DFT (r2SCAN) gives H on Se's site in zinc-blende ZnSe (F-43m) (charge +1, H relaxed off the site) a distance from H to Zn (the 2 nearest Zn among the neighbors of H and of its starting site) of 1.78 Å, a stretching force constant between H and Zn (the 2 nearest Zn among the neighbors of H and of its starting site) of 1.8 eV/Å², a distance from H to Zn (the 3rd to 4th nearest Zn among the neighbors of H and of its starting site) of 3.60 Å and a stretching force constant between H and Zn (the 3rd to 4th nearest Zn among the neighbors of H and of its starting site) of -0.1 eV/Å².